Nb5Se2 in #139 | rVV10 | electronic density of states near the Fermi level (within about 0.2 eV): 0.829 states/eV per atom
Al3Cu2Ru in #123 | BEEF-vdW | electronic density of states near the Fermi level (within about 0.2 eV): 0.192 states/eV per atom
(001)-oriented AgPt4 surface in #12, 12.0 Å film | TASK | electronic density of states near the Fermi level (within about 0.2 eV): 1.284 states/eV per atom
ZnPdMg3 in #12 | PBEsol | electronic density of states near the Fermi level (within about 0.2 eV): 0.297 states/eV per atom | Voigt–Reuss–Hill shear modulus: 24.49 GPa | polycrystalline Young's modulus (Hill): 64.97 GPa | Poisson's ratio (Voigt–Reuss–Hill average): 0.327 | vL (polycrystal): 4.503 km/s | vt (polycrystal): 2.285 km/s
(11-20)-oriented Bi2PtSe surface in #166, 4.0 Å film | HISS | electronic density of states near the Fermi level (within about 0.2 eV): 0.210 states/eV per atom
Fe5O8, (110) slab, about 10 Å thick, with S for the outermost O | PBEsol | electronic density of states near the Fermi level (within about 0.2 eV): 0.717 states/eV per atom | spin polarisation of the electronic states near the Fermi level: -94.95 % | maximum spin magnetic moment on a single atom: 3.493 Bohr magnetons
WZrSi, (001) slab, about 8 Å thick (on the ordered crystal's own axes), with Hf for the outermost Zr | r2SCAN | electronic density of states near the Fermi level (within about 0.2 eV): 0.622 states/eV per atom
rock-salt GaP | PBEsol+D3(BJ) | electronic density of states near the Fermi level (within about 0.2 eV): 0.535 states/eV per atom | average Fermi velocity: 8.266 10⁵ m/s